Relaxed structures from a DFT study of an ordered monolayer of the alkyne C12H5F17 (Si-H* + R-C≡CH → Si-CH=CHR*, R = 1H,1H,2H,2H-perfluorodecyl) on Si(110), with one H on each top Si atom

They can include metastable forms, forms that only their symmetry keeps from distorting, and reference structures, such as a clean host or a free molecule. Many lattices were held, and may come from another functional. Learned potentials proposed many of the starting structures, and made any amorphous part.

A slab (24 C, 34 F, 22 H and 30 Si atoms), relaxed in rev-vdW-DF2 with the first 12 atoms held:
110
Lattice="-7.6873 5.4358 0 -3.8437 -5.4358 0 0 0 48" pbc="T T F"
H -3.844 -4.562 1
H -5.766 -2.233 1
H -1.922 -2.233 1
H -7.687 0.874 1
H -3.844 0.874 1
H -5.766 3.203 1
Si -5.766 -1.359 2.214
Si -1.922 -1.359 2.214
Si -7.687 0 2.214
Si -3.844 0 2.214
Si 0 0 2.214
Si -5.766 4.077 2.214
Si -3.843 -4.08 4.138
Si -5.764 -2.716 4.144
Si -1.923 -2.717 4.135
Si -7.688 1.356 4.136
Si -3.845 1.356 4.149
Si -5.767 2.718 4.137
Si -3.845 -5.434 6.065
Si -5.763 -1.361 6.076
Si -1.924 -1.356 6.055
Si -7.688 -0.006 6.057
Si -3.842 0.005 6.087
Si -5.766 4.069 6.067
Si -3.846 -4.073 7.99
Si -5.77 -2.707 8.015
Si -1.925 -2.715 7.973
Si -3.83 1.339 8.044
Si -7.698 1.362 7.969
Si -5.757 2.695 7.986
Si -1.9 -1.361 9.891
Si -5.79 -1.296 9.915
Si -11.519 0 9.905
Si -7.73 0.02 9.892
Si -5.781 4.073 9.884
Si -3.823 -0.019 9.996
H -1.829 -2.228 11.118
H -7.768 0.918 11.105
H -5.796 3.22 11.122
H -5.864 -2.125 11.17
C -3.772 -4.349 11.425
H -4.363 -3.422 11.394
C -3.724 0.94 11.605
H -2.734 1.325 11.883
H -5.757 0.784 12.145
C -4.767 1.174 12.419
C -10.736 0.877 12.539
H -10.107 -0.02 12.642
H -3.624 -2.706 13.428
H -6.645 -2.553 13.42
H -8.748 2.678 13.362
H -5.405 2.884 13.49
C -3.058 -3.613 13.7
C -4.782 1.985 13.68
C -9.332 2.211 14.174
C -3.409 2.407 14.208
H -3.585 -4.086 14.548
H -8.787 1.322 14.526
H -5.324 1.424 14.46
H -2.853 1.529 14.578
F -7.761 -0.777 14.817
F -2.243 -1.022 14.851
F -5.072 -1.536 15.223
F -7.334 4.296 15.222
C -1.748 -2.235 15.315
C -7.383 -2.02 15.332
C -6.066 -1.804 16.131
C -8.095 3.512 16.057
F -4.512 3.038 16.227
F -2.639 -2.703 16.256
F -7.423 2.339 16.261
F -5.563 0.485 16.606
F -5.77 -2.988 16.75
C -6.083 -0.635 17.195
F -1.419 -0.158 17.302
F -10.073 0.015 17.311
C -8.275 4.2 17.455
F -7.368 -0.374 17.561
F -4.025 -1.386 18.095
C -6.974 4.699 18.169
F -8.856 3.286 18.284
C -5.247 -0.924 18.483
F -6.252 3.601 18.54
F -4.084 1.138 18.819
F -3.595 -3.995 19.033
F -5.893 -1.885 19.209
C -11.126 0.149 19.444
C -5.02 0.331 19.403
F -6.19 1.02 19.517
F -8.779 0.07 19.916
F -0.755 -0.265 20.029
C -9.996 0.088 20.532
F -3.565 -1.015 20.733
C -4.524 -0.051 20.842
F -9.452 2.373 20.91
F -2.689 1.448 21.14
F -6.31 4.367 21.239
F -5.579 -0.557 21.547
C -10.014 1.297 21.527
F -4.73 2.241 21.499
C -3.919 1.151 21.642
F -3.619 -3.845 21.862
F -7.974 0.623 22.593
C -9.227 1.06 22.857
C -3.749 0.888 23.174
F -3.064 -0.259 23.384
F -9.148 2.233 23.525
F -9.852 0.159 23.643
F -3.055 1.914 23.715
F -4.947 0.808 23.792

A slab (24 C, 34 F, 22 H and 30 Si atoms), relaxed in rev-vdW-DF2 with the first 12 atoms held:
110
Lattice="11.531 0 0 0 5.4358 0 0 0 48" pbc="T T F"
H 0 0.874 1
H 3.844 0.874 1
H 7.687 0.874 1
H 1.922 3.203 1
H 5.766 3.203 1
H 9.609 3.203 1
Si 0 0 2.214
Si 3.844 0 2.214
Si 7.687 0 2.214
Si 1.922 4.077 2.214
Si 5.766 4.077 2.214
Si 9.609 4.077 2.214
Si 3.843 1.356 4.137
Si 7.686 1.357 4.144
Si 11.528 1.357 4.138
Si 1.92 2.719 4.144
Si 5.765 2.72 4.139
Si 9.607 2.721 4.139
Si 7.685 0.003 6.076
Si 11.528 0.002 6.064
Si 1.915 4.076 6.075
Si 5.769 4.074 6.066
Si 9.603 4.076 6.066
Si 3.84 5.432 6.059
Si 7.686 1.332 8.027
Si 3.835 1.38 7.961
Si 11.525 1.363 7.986
Si 1.912 2.735 8.017
Si 5.768 2.708 7.985
Si 9.599 2.707 7.982
Si 3.845 0.03 9.868
Si 9.625 4.039 9.913
Si 1.924 4.113 9.94
Si 5.743 4.091 9.883
Si 11.514 5.433 9.899
Si 7.705 5.384 9.956
H 3.891 0.912 11.093
H 11.487 0.865 11.133
H 9.668 3.144 11.126
H 5.664 3.251 11.135
C 7.627 0.901 11.562
H 6.915 1.739 11.611
H 1.84 2.124 11.65
C 1.986 3.21 11.59
C 8.274 0.584 12.698
C 2.23 3.888 12.723
H 2.379 4.98 12.681
H 8.999 5.193 12.719
H 7.396 2.187 13.777
C 8.011 1.298 13.992
H 2.218 2.197 14.037
H 4.555 3.275 13.997
H 10.012 2.204 14.123
C 2.367 3.288 14.086
H 7.398 0.655 14.652
C 3.753 3.619 14.673
C 9.244 1.768 14.785
H 1.595 3.7 14.76
H 3.864 4.707 14.804
F 10.655 5.263 14.799
H 8.929 2.559 15.481
C 9.909 0.678 15.608
F 3.914 1.569 15.855
F 6.319 2.73 16.002
C 3.95 2.948 16.013
F 0.413 1.798 16.067
F 8.972 5.319 16.243
C 10.855 1.257 16.71
C 5.294 3.307 16.717
F 5.453 4.666 16.661
F 2.933 3.284 16.881
F 0.302 4.574 17.199
F 10.179 2.259 17.355
C 11.37 0.269 17.806
F 2.192 0.6 18.079
C 5.411 2.858 18.209
F 4.974 1.571 18.324
F 7.494 4.04 18.284
F 7.553 1.82 18.377
F 10.319 5.375 18.611
C 1.004 0.876 18.69
F 0.848 2.227 18.758
C 6.872 2.933 18.784
F 4.604 3.666 18.955
F 0.96 4.401 20.104
C 1.052 0.324 20.157
F 9.258 3.401 20.248
C 6.903 3.006 20.349
F 3.399 5.427 20.436
F 6.495 4.253 20.726
F 11.51 0.819 20.844
F 2.61 2.037 20.776
F 6.025 2.08 20.837
C 2.356 0.705 20.947
F 8.571 1.389 20.888
C 8.316 2.727 20.973
C 2.272 0.416 22.486
C 8.436 3.166 22.471
F 10.829 3.194 22.495
F 8.378 4.525 22.546
F 1.744 4.608 22.685
F 4.454 4.892 22.848
F 4.263 1.645 23.016
F 1.462 1.344 23.069
C 3.643 0.464 23.237
F 7.39 2.633 23.171
C 9.759 2.735 23.182
F 9.846 1.393 23.297
F 9.777 3.275 24.422
F 3.409 0.337 24.563

A slab (24 C, 34 F, 22 H and 30 Si atoms), relaxed in rev-vdW-DF2 with the first 12 atoms held:
110
Lattice="-7.6873 5.4358 0 -3.8437 -5.4358 0 0 0 48" pbc="T T F"
H -3.844 -4.562 1
H -5.766 -2.233 1
H -1.922 -2.233 1
H -7.687 0.874 1
H -3.844 0.874 1
H -5.766 3.203 1
Si -5.766 -1.359 2.214
Si -1.922 -1.359 2.214
Si -7.687 0 2.214
Si -3.844 0 2.214
Si 0 0 2.214
Si -5.766 4.077 2.214
Si -3.844 -4.079 4.142
Si -5.765 -2.715 4.139
Si -7.686 1.354 4.144
Si -3.843 1.358 4.136
Si -9.607 2.717 4.138
Si -5.766 2.719 4.138
Si -3.842 -5.435 6.073
Si -5.764 -1.36 6.067
Si -1.919 -1.363 6.064
Si -7.687 0.001 6.079
Si -3.841 0.001 6.061
Si -5.766 4.075 6.063
Si -3.84 -4.088 8.012
Si -5.757 -2.718 7.993
Si -7.684 1.35 8.018
Si -3.846 1.369 7.979
Si -9.608 2.709 7.988
Si -5.771 2.722 7.988
Si -9.595 -1.352 9.906
Si -5.762 -1.351 9.909
Si -1.924 -1.322 9.872
Si -3.848 0.016 9.898
Si -7.681 5.428 9.949
Si -7.678 -0.005 9.956
H -5.754 -2.224 11.136
H -1.944 -2.151 11.128
H -3.828 0.912 11.113
H -5.734 3.218 11.136
C -3.893 -4.429 11.526
C -7.675 0.988 11.545
H -3.208 -3.574 11.613
H -8.491 1.705 11.708
H -5.895 0.193 12.379
H -1.599 -0.051 12.515
C -6.734 0.894 12.498
C -4.731 -4.651 12.552
H -5.927 2.558 13.54
H -4.135 -2.908 13.63
C -6.675 1.759 13.722
C -4.788 -3.786 13.779
H -5.815 -3.398 13.919
H -7.638 2.271 13.884
F -7.378 -1.026 14.67
F -1.569 -1.152 14.775
H -5.266 0.52 14.853
H -11.035 0.491 14.962
C -6.223 1.047 15.006
C -4.333 -4.464 15.087
C -7.221 0.043 15.537
C -1.452 -0.061 15.625
F -2.728 0.472 15.747
F -8.474 0.621 15.682
H -6.062 1.793 15.795
H -4.229 -3.694 15.864
F -5.723 -1.364 16.737
C -6.803 -0.533 16.932
F -4.656 3.227 16.851
F -7.639 3.995 16.854
F -2.733 -2.277 16.974
C -1.03 -0.608 17.031
C -7.901 -1.327 17.71
F -6.408 0.51 17.725
F -4.479 -4.985 17.804
C -2.134 -1.383 17.82
F -8.841 -0.45 18.159
F -3.071 -0.491 18.249
F -3.008 2.112 18.47
F -8.762 2.081 18.621
C -7.347 -2.142 18.937
C -1.592 -2.175 19.064
F -5.787 2.758 19.419
F -3.882 -2.719 19.513
F -6.338 -1.443 19.529
F -8.289 3.979 19.665
C -4.593 3.008 20.03
C -2.698 -2.462 20.142
F -4.665 0.652 20.32
F -10.444 0.618 20.421
F -8.553 -1.308 20.802
F -2.831 -1.344 20.911
C -4.264 1.787 20.96
C -10.066 1.753 21.074
F -2.917 1.726 21.171
F -8.722 1.703 21.311
F -6.257 2.296 22.181
F -4.389 -3.167 22.27
C -4.973 1.863 22.355
C -3.114 -3.619 22.456
F -5.849 -0.375 22.51
F -7.884 5.034 22.564
C -5.04 0.509 23.133
F -4.302 2.753 23.139
C -10.897 0.448 23.205
F -2.447 -2.749 23.267
F -9.672 -0.118 23.305
F -3.803 -0.025 23.253
F -3.693 -4.771 24.448
F -5.534 0.744 24.369

A slab (12 C, 17 F, 13 H and 20 Si atoms), relaxed in rev-vdW-DF2 with the first 8 atoms held:
62
Lattice="-3.8437 5.4358 0 -3.8437 -5.4358 0 0 0 48" pbc="T T F"
H -3.844 -4.562 1
H -5.766 -2.233 1
H -1.922 -2.233 1
H -3.844 0.874 1
Si -5.766 -1.359 2.214
Si -1.922 -1.359 2.214
Si -3.844 0 2.214
Si 0 0 2.214
Si -3.845 -4.08 4.141
Si -5.765 -2.715 4.139
Si -1.923 -2.717 4.139
Si -3.843 1.36 4.135
Si -5.762 -1.356 6.066
Si -1.924 -1.363 6.068
Si -3.84 0.005 6.06
Si -0.003 -0.001 6.07
Si -3.849 -4.087 8.002
Si -5.759 -2.707 7.996
Si -1.93 -2.722 7.997
Si -3.842 1.372 7.979
Si -1.933 -1.387 9.937
Si -5.757 -1.338 9.918
Si -3.818 -0.002 9.883
Si -3.864 5.402 9.914
H -3.908 -4.607 11.145
H -5.767 -2.238 11.126
H -3.762 0.88 11.106
C -2.096 -2.451 11.472
H -5.424 2.017 11.5
C -2.899 -2.141 12.504
H -3.429 -1.178 12.518
H -1.339 1.844 12.885
H -6.583 1.402 13.507
C -3.206 -3.046 13.66
C -4.735 -3.185 13.807
H -5.187 -2.196 13.991
F -3.465 0.877 14.143
H -2.795 -2.623 14.593
F -0.891 0.032 14.666
C -1.269 1.334 14.948
C -2.804 1.337 15.261
F -3.18 2.636 15.47
F -5.42 -0.159 15.735
F -4.452 -3.727 16.1
F -2.863 -0.812 16.288
C -3.255 0.483 16.497
C -4.806 0.475 16.783
F -5.258 1.761 16.842
F -3.575 4.644 17.356
F -2.615 0.967 17.598
F -4.755 -1.54 18.056
C -5.208 -0.254 18.122
C -6.752 -0.274 18.428
F -3.319 -4.424 18.635
F -1.726 -1.613 19.023
F -4.597 0.382 19.163
F -2.963 3.01 19.479
C -3.306 4.314 19.687
C -0.99 -1.109 20.039
F -1.421 0.138 20.32
F -6.479 -0.653 20.778
F -5.018 3.548 21.129

A slab (12 C, 17 F, 13 H and 20 Si atoms), relaxed in rev-vdW-DF2 with the first 8 atoms held:
62
Lattice="7.6873 0 0 0 5.4358 0 0 0 48" pbc="T T F"
H 0 0.874 1
H 3.844 0.874 1
H 1.922 3.203 1
H 5.766 3.203 1
Si 0 0 2.214
Si 3.844 0 2.214
Si 1.922 4.077 2.214
Si 5.766 4.077 2.214
Si 3.844 1.355 4.141
Si 7.684 1.356 4.142
Si 1.92 2.72 4.138
Si 5.765 2.722 4.145
Si 7.68 0.008 6.076
Si 1.915 4.08 6.062
Si 5.77 4.067 6.085
Si 3.849 5.431 6.068
Si 7.68 1.347 8.02
Si 3.843 1.367 7.982
Si 1.916 2.709 7.974
Si 5.762 2.73 8.036
Si 3.83 0.015 9.899
Si 1.947 4.056 9.891
Si 0.019 5.394 9.934
Si 5.743 4.098 9.977
H 3.765 0.866 11.142
H 2.007 3.153 11.098
H 0.084 0.814 11.168
C 5.625 3.138 11.587
H 4.629 2.811 11.922
H 7.683 3.176 12.045
C 6.682 2.869 12.369
H 7.222 1.227 13.636
C 6.624 2.157 13.687
F 1.188 4.295 13.815
H 5.583 1.865 13.911
F 1.682 2.235 14.489
C 0.926 3.35 14.795
C 7.134 3.008 14.866
H 6.579 3.959 14.925
F 3.306 5.163 15.283
H 6.964 2.463 15.807
F 3.688 3.121 16.069
C 1.446 3.93 16.147
C 2.971 4.272 16.26
F 0.726 5.074 16.399
F 5.369 0.488 16.847
F 1.158 3.013 17.122
C 3.375 4.888 17.655
F 2.748 0.658 17.783
F 5.553 3.904 17.756
C 4.919 5.109 17.852
F 7.272 1.425 18.465
F 2.948 4.057 18.65
C 5.306 0.316 19.236
F 7.513 4.817 19.307
C 6.84 0.562 19.429
F 4.67 1.518 19.356
F 4.883 4.924 20.235
C 7.247 1.181 20.808
F 0.9 1.366 20.803
F 6.647 2.375 21.003
F 6.928 0.355 21.827

A slab (12 C, 17 F, 13 H and 20 Si atoms), relaxed in rev-vdW-DF2 with the first 8 atoms held:
62
Lattice="-3.8437 5.4358 0 -3.8437 -5.4358 0 0 0 48" pbc="T T F"
H -3.844 -4.562 1
H -5.766 -2.233 1
H -1.922 -2.233 1
H -3.844 0.874 1
Si -5.766 -1.359 2.214
Si -1.922 -1.359 2.214
Si -3.844 0 2.214
Si 0 0 2.214
Si -3.846 -4.078 4.143
Si -1.922 -2.718 4.136
Si -3.844 1.355 4.141
Si -1.924 2.721 4.141
Si -5.771 -1.358 6.07
Si -1.92 -1.363 6.061
Si -3.843 -0.002 6.069
Si -0.004 0.006 6.076
Si -3.854 -4.071 8.009
Si -5.773 -2.706 8.006
Si -3.84 1.35 8.001
Si -5.766 2.709 7.983
Si -1.9 -1.353 9.889
Si -5.789 -1.326 9.921
Si -3.84 -0.018 9.927
Si -3.857 -5.405 9.953
H -5.824 -2.197 11.148
H -1.847 -2.242 11.107
H -3.846 0.884 11.135
C -3.997 -4.359 11.504
H -3.467 -3.399 11.542
C -0.937 0.755 12.548
H -1.483 -0.2 12.551
H -3.175 2.237 13.005
H -4.549 -2.823 13.603
C -1.199 1.635 13.735
C -2.72 1.811 13.915
H -3.191 0.832 14.098
F -5.255 3.256 14.322
H -4.628 -4.263 14.649
F -6.511 -1.41 14.789
C -3.058 2.727 15.071
C -4.587 2.746 15.413
F -4.989 1.448 15.586
F -3.306 -1.133 15.956
F -2.377 2.339 16.208
F -0.721 -0.585 16.533
C -5.002 3.563 16.687
F -3.198 -3.099 16.985
C -2.709 -1.826 16.976
F -5.286 -0.51 17.618
F -4.377 3.008 17.763
C -3.088 -1.137 18.343
F -2.617 0.143 18.318
C -4.63 -1.103 18.659
F -5.071 -2.388 18.793
F -7.266 0.223 19.336
F -2.479 -1.819 19.356
F -4.638 0.985 19.833
C -5.005 -0.322 19.967
C -6.531 -0.331 20.327
F -3.133 3.852 20.56
F -4.338 -0.865 21.027
F -6.702 0.403 21.45
